Calculated properties

Calculations on Sr2LaAlO5 (C2) with r2SCAN0 yield a computed minimum vertical gap between the valence and conduction bands of 6.52 eV, a mass density of 5.55 g cm⁻³ and a ΔE vs. competing phases of 44 meV per atom.